## ScTiAl6 in P4/mmm, neutral Al-on-Ti antisite, 64-atom cell
HSE results
density of states within about 0.4 eV of the Fermi level: 0.323 states/eV per atom

## copper germanide Cu5Ge in No. 12
HSE results
density of states within about 0.4 eV of the Fermi level: 0.227 states/eV per atom

## cesium magnesium thallium chloride CsMgTlCl6 in No. 149, (11-20) surface, film thickness 9.9 Å
HSE results
ionization potential: 7.9 eV

## Mn2Fe3Co2 intermetallic in No. 12
GGA-PBEsol results
formation energy: 0.1 eV/atom

## Ti2MoAl5 intermetallic in No. 123
rev-vdW-DF2 results
density of states within about 0.4 eV of the Fermi level: 0.710 states/eV per atom

## Na2TlAs in P21/m, neutral H interstitial, 32-atom cell, from the pure elements
HSE results
remark: doubtful: it includes the strain energy of another functional's geometry
formation energy: 0.8 eV

## As5B2Ga2In in No. 160, silicon substituting for boron (site 2 of 2), substitution level 1/8
r²SCAN results
lattice constant a: 3.869 Å
lattice constant c: 47.71 Å
mean distance from the doped site to its 4 nearest neighbours: 2.467 Å
change in volume per atom: 2.324 %

## TaMo8 intermetallic in No. 139, (1 1 0) surface, film thickness 13.3 Å
r2SCAN+SOC results
work function: 4.5 eV

## TaPd2 intermetallic in No. 71, hafnium substituting for tantalum, substitution level 1/9
GGA-PBEsol results
density of states within about 0.4 eV of the Fermi level: 0.587 states/eV per atom

## AsIn6P4Sb in No. 156, neutral antisite antimony on the indium sublattice (site 5 of 6), calculated in a cell of 36 atoms
rSCAN results
largest spin moment on one atom: 0.000 μB

## calcium zirconium phosphide CaZrP2, film, in (11-20) orientation,, film thickness ~9 Å, plane indexed on the ordered lattice, Ba replacing the outermost Ca atoms
HSE12s+SOC results
ionization potential: 3.2 eV

## hafnium tin nitride Hf2SnN4 in No. 63
GGA-PBEsol results
hole mass (harmonic mean over directions): 0.429 m_e
highest zone-centre vibration of the computed cell: 695.0 cm⁻¹

## potassium copper cobalt hydride K2CuCoH6 in No. 164, (11-20) surface, film thickness 8.3 Å
HSE results
distance between the film's outermost nuclei: 7.618 Å
shortest distance between two atoms: 1.548 Å

## lanthanum nickel silicide LaNi6Si4 in No. 187
r²SCAN results
lattice constant a: 6.616 Å
lattice constant c: 3.770 Å

## ytterbium chromium silicide YbCr2Si2 in No. 139
r²SCAN results
remark: 4f moments left out
density of states within about 0.2 eV of the Fermi level: 0.581 states/eV per atom
spin polarisation near the Fermi level: 45.53 %
largest spin moment on one atom: 0.349 μB

## Ti2NbAl9 intermetallic in No. 71, (0 0 1) surface, film thickness 11.5 Å
HSE results
remark: doubtful: it includes the strain energy of another functional's geometry
surface energy: 2.0 J/m2

## HfPt3S2Se6 in No. 8, neutral interstitial hafnium, 24-atom supercell, referenced to the pure elements
r2SCAN+D3(BJ) results
formation energy: -1.8 eV

## Pt4Cu3Sn in I4/mmm, neutral N interstitial, 32-atom cell, from the pure elements
BEEF-vdW results
remark: doubtful: it includes the strain energy of another functional's geometry
formation energy: 3.9 eV

## AlO6Si2 in No. 21, germanium substituting for aluminum, substitution level 1/4
LDA results
density of states within about 0.4 eV of the Fermi level: 0.536 states/eV per atom

## Ag2Zn4AlGaO8 in Amm2
B3LYP results
calculated band gap: 2.1 eV

## Pb2Sn2SeTe3 in P1, Cl substituting for Se, 1 in 4
SevenNet-0 (machine-learned potential) results
substitution energy: -0.7 eV

## RbSiH3 in P21/m, (110) surface, 14.0 Å film
r2SCAN+D3(BJ) results
ionization potential: 4.2 eV

## V5Cr intermetallic in No. 194, (10-10) surface, film thickness 4.3 Å
HSE12s results
remark: doubtful: it includes the strain energy of another functional's geometry
surface energy: 2.8 J/m2

## MgY2Ag5 intermetallic in No. 139, zirconium substituting for yttrium, substitution level 1/8
GGA-PBEsol results
substitution energy: 0.9 eV

## Nb2S5Se3W2 in No. 8, neutral sulfur vacancy (site 5 of 5), 24-atom supercell, referenced to the pure elements
r2SCAN+rVV10 results
formation energy: 2.8 eV

## Ti2Ta2Ru3Cu in R3m
r2SCAN+D3(BJ)-ATM results
density of states within about 0.2 eV of the Fermi level: 0.541 states/eV per atom

## zirconium monogermanide (ZrGe) in No. 63, (0 1 0) surface, film thickness 15.1 Å
HSEsol+SOC results
remark: doubtful: it includes the strain energy of another functional's geometry
surface energy: 1.7 J/m2

## AsSbTe3 in No. 12, nanosheet, number of layers: 1
HSE06+D3 results
ionization potential: 4.9 eV

## V5Pd7 intermetallic in No. 12, (1 0 0) surface, film thickness 4.1 Å
GGA-PBEsol results
remark: doubtful
work function: 4.6 eV

## manganese copper sulfide Mn4CuS8 in No. 216, (0 0 1) surface, film thickness 9.2 Å
GGA-PBEsol results
remark: not the ground state; doubtful
magnetic moment: 0.2 μB/atom

## Ti3In2 intermetallic, film, in (10-11) orientation,, ~8 Å thick ({411} of the parent cubic lattice)
HSE results
calculated band gap: 0.0 eV

## BaAgCuS2 in Cmme
MACE-MPA-0 (machine-learned potential) results
elastic Debye temperature: 186.0 K